| formula | space group | case | method | energy relative to the P1 ordering with 75% unlike pairs [meV/atom] |
|---|---|---|---|---|
| As$_5$P$_3$ | P1, No. 1 | P1 order with 42% unlike pairs | r²SCAN+D3(BJ) | -11.69 |